First-principles data

rutile TiO$_2$ supercell (24 formula units) containing 1 oxygen vacancy and 2 Sc substituting for Ti, stress-free P1 structure, lowest-energy arrangement identified by DFT (LDA) (remark: not checked against measurements) → calculated band gap 2.0 eV
Al$_{0.67}$Sc$_{0.33}$N in the flat-layer P6_3/mmc-type hexagonal structure (planarity imposed), with Ca on 2.08% and Si on 2.08% of cation sites, zero stress, one Al$_{30}$Sc$_{16}$SiCaN$_{48}$ special quasirandom structure (SQS) by HSE06 on r2SCAN+rVV10 geometries (remark: this method missed its lab check) → calculated band gap (counting any defect levels) 2.8 eV
wurtzite GaN with Li on 2.08% of the cation sites and Hf on 4.17% of the cation sites, stress-free, one quasi-random Ga45Hf2LiN48 cell by HSE06 on r2SCAN+rVV10 geometries (remark: this method missed its lab check) → calculated band gap (counting any defect levels) 2.8 eV
Ca-Nb co-doped wurtzite GaN with 8.33% Ca and 4.17% Nb on the cation sites, zero stress, one Ga$_{42}$Ca$_4$Nb$_2$N$_{48}$ special quasirandom structure (SQS) by DFT (LDA) (remark: the same calculation in HSE06 missed its lab check) → calculated band gap (counting any defect levels) 1.7 eV
parallel (P) GaSe-type AlSe on ZrS$_2$, stacked AbC BccB from bottom to top, anion positions in capital letters, lowest plane first, strained to remove the lattice mismatch by rev-vdW-DF2 with spin-orbit coupling (remark: not checked against measurements) → calculated band gap 0.7 eV
monoclinic HfO$_2$ (P21/c) alloyed with Mg and Mo at 3.12% and 3.12% of the metal sites, respectively, zero stress, one Hf$_{30}$MgMoO$_{64}$ special quasirandom structure (SQS) by HSE06 on r2SCAN+rVV10 geometries (remark: not checked against measurements) → calculated band gap (counting any defect levels) 2.8 eV
vacancy-compensated P42/nmc ZrO$_2$ with 12.5 cation% Al and 3.12% of the O sites empty (dopants filling adjacent cation layers in sequence, layer normal along c of the polar phase), fully relaxed Zr$_{28}$Al$_4$O$_{62}$ supercell by HSE06 on r2SCAN+rVV10 geometries (remark: not checked against measurements) → calculated band gap (counting any defect levels) 5.6 eV
HfO$_2$:(Sc,V) in the polar Pca2₁ phase, on 6.25% and 6.25% of cation sites respectively, σ = 0, Hf$_{28}$Sc$_2$V$_2$O$_{64}$ SQS (one configuration), lowest path found for P reversal of 32 f.u., no constraint on the path by HSE06 on r2SCAN+rVV10 geometries → calculated band gap (at the transition state) 3.6 eV